{"compound": "Sc5Si3", "space_group": "P6_3/mcm", "method": "r²SCAN", "number of interstitial electrons per formula unit": 0.22}
{"compound": "LaAs2P3", "space_group": "P2_1/m", "method": "r²SCAN + spin-orbit coupling", "remark": "The undoped crystal's own electrons and holes change the coefficient by 10 μV/K or more up to 10²⁰ per cm³ at 300 K, up to 10²⁰ at 600 K and up to 10²⁰ at 900 K, and the second set's often at heavier doping and lower temperature too. Those values, of which some even have their sign reversed, hang on the overlap, and on giving electrons and holes the same relaxation time. r2SCAN can close a real gap. HSE06 gives these bands a gap of 0.09 eV", "intrinsic Seebeck coefficient at 900 K with DOS scattering [uV/K]": -6}
{"compound": "CuIn3P2Te2", "space_group": "P-4m2", "method": "HSE06 + spin-orbit coupling", "S (undoped, 300 K) [uV/K]": -683}
{"compound": "K2OsCdH6", "space_group": "P-3m1", "system": "Os-189 Moessbauer spectrometry", "method": "r²SCAN", "quadrupole coupling eQV_zz at the Os site [mm/s]": 13.19, "electric field gradient Vzz at Os [×10²¹ V/m²]": 18.5, "EFG asymmetry parameter η at the Os site": 0.00}